{"formula": "W(110) with a (2×1) array of threefold-coordinated O adatoms at a coverage of 0.5 ML", "case": "reaction aniline → C6H6N* + H* (by C-H scission, with the H going to the surface's O), 1.13 nm² cell", "xc": "r2SCAN+rVV10", "Bader charge on the reacting W atom in the transition state [e]": 0.36, "Bader charge on the reacting O atom in the transition state [e]": -1.19, "Bader charge on the reacting C atom in the transition state [e]": -0.39, "Bader charge on the reacting H atom in the transition state [e]": 0.49}